{"compound": "Ga3O3(BO3)", "space_group": "P63/m", "method": "r²SCAN", "magnetic moment [μB per atom]": 0.00}
{"compound": "FeNbCl6", "space_group": "P-1", "method": "r²SCAN+U", "magnetic moment [μB per atom]": 0.38}
{"compound": "CoNi2Li3O6", "space_group": "C2/m", "method": "r²SCAN+U", "magnetic moment [μB per atom]": 0.17}
{"compound": "sodium perrhenate", "space_group": "P6_222", "method": "GGA-PBE", "magnetic moment [μB per atom]": 0.00}
{"compound": "PtKAs", "space_group": "P2_13", "method": "r²SCAN+rVV10", "magnetic moment [μB per atom]": 0.00}
{"compound": "FeTcMoB2", "space_group": "Cmmm", "method": "r²SCAN", "magnetic moment [μB per atom]": 0.00}
{"compound": "Li5Nd4LuSe2S8", "space_group": "R-3m", "method": "r²SCAN", "remark": "4f moments left out", "magnetic moment [μB per atom]": 0.00}
{"compound": "AlVF6", "space_group": "R-3", "method": "r²SCAN+U", "remark": "the magnetic order is undecided", "magnetic moment [μB per atom]": 0.25}
{"compound": "PdCuK2Cl6", "space_group": "P2_1/m", "method": "r²SCAN+rVV10", "magnetic moment [μB per atom]": 0.00}
{"compound": "Ac2MnPdO6", "space_group": "P21/c", "method": "r²SCAN+U", "magnetic moment [μB per atom]": 0.00}
{"compound": "lithium telluride", "space_group": "P4/nmm", "method": "GGA-PBE", "magnetic moment [μB per atom]": 0.00}
{"compound": "Eu4Li3As3F2", "space_group": "R3m", "method": "r²SCAN", "remark": "the magnetic order is undecided", "magnetic moment [μB per atom]": 2.33}